First-principles data

We ran DFT (r2SCAN) on Nb2V2Pt intermetallic (P2/m) (superlattice with 1/1 periodicity) and found that its mean distance from V to its 14 nearest neighbours is 2.896 Å and its mean distance from Nb to its 14 nearest neighbours is 2.905 Å.